compound	case	method	remark	⟨d(O-Hf)⟩ to the surface before the kick [angstrom]	Bader charge on the kicked O atom before the kick [e]	average net atomic charge (Bader) per Hf atom bonded to it before the recoil is applied [e]
clean amorphous HfO2 surface	recoil ejection of O from the surface, O atom 2.20 Å below the topmost atom, with 4 O-Hf bonds to the surface, recoil along the outward surface normal, 1.19 nm² cell, 0 K	r²SCAN	a learned potential made the glass	2.23	-1.36	2.58